First-principles data

amorphous indium-gallium oxide (1:5 In:Ga), Ga atom (bonded to 4 O; 2.72 Å from the defect) at an O vacancy (charge +2; the missing O was bonded to 2 Ga; nearest metals Ga at 2.7 Å, Ga at 2.7 Å, Ga at 2.9 Å, Ga at 2.9 Å and Ga at 3.4 Å); HSE06 on r2SCAN geometries (remark: such values missed their lab check; a learned potential made the glass; includes a lasting rearrangement of the glass); gallium-71 quadrupolar coupling C_Q 28.0 MHz
amorphous gallium-zinc oxide (1:2 Ga:Zn), Zn atom (bonded to 3 O and 1 H; to 4 O without the defect; 1.91 Å from the defect) at an O vacancy holding one H (charge +1; as H on metal; the missing O was bonded to 2 Ga and 1 Zn; nearest metals Ga at 2.1 Å, Zn at 2.3 Å, Ga at 2.4 Å, Ga at 3.0 Å and Zn at 3.2 Å); HSE06 on r2SCAN geometries (remark: such values missed their lab check; a learned potential made the glass; includes a lasting rearrangement of the glass; the sign means little, as η is near 1); nuclear quadrupole coupling constant C_Q of ⁶⁷Zn -35.8 MHz
θ-Al₂O₃, vacancy–nitrogen complex (V_{Al}–N_{O}), charge -3, spin 1/2, on the Al site with 4 O at a mean 1.77 Å and the O site with 3 Al at a mean 1.83 Å, about Cs symmetry, nucleus: N with 2 Al at 1.92 Å, part of the defect and with the most spin; DD-PBE0 on HSE06 geometries; isotropic ¹⁴N hfcc 36.9 MHz; axial part b of the ¹⁴N hyperfine interaction (A∥ = a_iso + 2b) 40.3 MHz; ¹⁴N quadrupole coupling constant e²qQ/h 5.19 MHz; net spin within the atom's Voronoi cell 0.907 electrons
layered hexagonal (held flat) AlN with Li on 16.7% of the cation sites and Ta on 16.7% of the cation sites, stress-free, one quasi-random Al32Li8Ta8N48 cell; r2SCAN+rVV10; volume per cation 20.82 Å^3; c-to-a ratio 1.267
Al(CH₃)₂Cl* ⟶ Al(CH₃)Cl* + CH₃* on Al/Ni-terminated NiAl(110) with an Cl areal density of 7.5 atoms per nm², 0.94 nm² cell; optB88-vdW//rev-vdW-DF2 (remark: the same calculation in rev-vdW-DF2 missed its lab check on clean surfaces' barriers; the layer rearranges into a higher form than its reference, and a lower one may exist; an adsorbed state may be short-lived; only an estimate, as no saddle converged); activation energy from the adsorbed reactant 0.74 eV
cubic Y₂O₃, nitrogen–aluminum complex (N_{O}–Al_{Y}), charge +4, C1 symmetry, local vibrational mode: the 4th highest of 6, mainly a stretch of O-Al; r2SCAN meta-GGA (remark: its lab check passed, but had no case like this); ¹⁶O → ¹⁸O isotope shift of the harmonic frequency for an O atom 1.75 Å from the defect Al atom -27.0 1/cm
InAlP₂ (space group P-4m2) with 12.5% of the In atoms replaced by Ge (1.4×10²¹ cm⁻³), ordered alloy, periodic array of neutral dopants, at the undoped r2SCAN lattice, no spin-orbit coupling; LAK on r2SCAN geometries (remark: not checked against measurements); calculated Δ(EC − EV) on doping for the host-like band edges -0.050 eV
ceria (CeO₂) (#225), oxygen-site vacancy (V_{O}), net spin 1 μB at charge +1 and 2 μB at charge 0; HISS (remark: from an extrapolated curve; such barriers missed their lab check, and real ones can be far lower); Eb,n (classical, CC diagram, q = +1 before capture) 0.02 eV; classical barrier for hole capture at charge state 0 (configuration-coordinate diagram) 1.10 eV
the reaction Si2H6* → SiH3SiH2* + H* on Ni/Si-terminated NiSi(111) precovered with 1.9 dmap per nm², 1.54 nm² cell, dmap: 1-dimethylamino-2-propoxide; RPBE//rev-vdW-DF2 (remark: the layer has a lower arrangement that the search missed; the surface itself rearranges); transition-state energy referenced to the vapour-phase reactant 0.50 eV
uncovered, distorted (100) face of TaN in its cubic phase, C atom (bonded to 2 H, C and Zn, and to Ta of the surface; one of 2 alike) of intact adsorbed ZnEt2, coverage 0.65 per nm²; r2SCAN on r2SCAN+rVV10 geometries (remark: the thin slab distorts; the surface is metastable, as it has a lower form); Bader charge on C in the ground state -0.36 e; final-state partial charge on C from Bader analysis, including the charge of the core hole -1.16 e; adsorbate Bader electron gain in the core-hole state (overstates charge transfer) 0.44
the reaction CH3I* → CH3* + I* on Mo/Si-terminated tetragonal MoSi2(110); RPBE//rev-vdW-DF2 (remark: not checked against measurements); ΔEr (each adsorbed species calculated separately) -0.79 eV
amorphous indium-zinc oxide (2:1 In:Zn), O atom (neighbours Zn at 1.86 Å (which has 4 O), Zn at 1.90 Å (4 O), In at 2.09 Å (6 O); 2.34 Å from the defect) at interstitial H (charge -1; as H on metal; nearest metals In at 1.9 Å, In at 2.0 Å, Zn at 2.5 Å, Zn at 2.8 Å and In at 3.0 Å); LAK on r2SCAN geometries (remark: such values missed their lab check; a learned potential made the glass; usually not the lowest form at this charge); ¹⁷O quadrupolar coupling constant C_Q 5.09 MHz; ηQ 0.48
Y atom inserted into amorphous Ta₃₆Si₁₄N₅₀, relaxed from the largest voids, mean over sites; r2SCAN meta-GGA (remark: this method missed its lab check; a learned potential made the glass; the glass settled further at some sites; other atoms move most in some hops; an estimate, as the glass settled further at some sites; single hops understate the barrier to diffusion); insertion energy at the transition state of the easiest hop, with respect to bulk Y 0.67 eV
a bilayer of PtSSe (S-Pt-Se from the bottom) in AbC BaC stacking, sites lettered from the bottom, anions in capitals; r2SCAN+rVV10 (remark: not checked against measurements); VB maximum position w.r.t. the vacuum above the slab (at 0.23 of the Γ→K segment) -5.209 eV; wavefunction weight on layer 1 from the bottom at the valence band edge Ev 53 %; wavefunction weight on layer 2 from the bottom at the valence band edge Ev 47 %; conduction-band minimum E_CBM at fractional position 0.50 along Γ→M, with the vacuum level above set to zero -4.198 eV; projected weight of the lowest-energy conduction band state on layer 1 from the bottom 24 %; projected weight of the lowest-energy conduction band state on layer 2 from the bottom 76 %
solid Cu(C8H23Si3)(C11H20N2) (C8H23Si3 has SMILES CC[Si-]([Si](C)(C)C)[Si](C)(C)C, C11H20N2 has SMILES CC(C)(C)n1[c-][n+](C(C)(C)C)cc1), molecular crystal, space group P-1, 2 formula units per primitive cell; rev-vdW-DF2 (remark: this method missed its lab check on differences between like compounds); zero-point energy change on sublimation -4.0 kJ mol⁻¹
polar orthorhombic (Pca21) HfO2 with In on 6.25% of the cation sites and compensating vacancies on 1.56% of the O sites, (001) film at 0% biaxial strain, one quasi-random Hf30In2O63 cell, uniform polarization reversal through the tetragonal structure; DFT-LDA (remark: the same calculation in r2SCAN+rVV10 missed its lab check; real films switch at far lower fields); intrinsic switching field from the maximum slope of the energy path, forward 15.5 MV/cm; intrinsic switching field from the maximum slope of the energy path, backward 15.5 MV/cm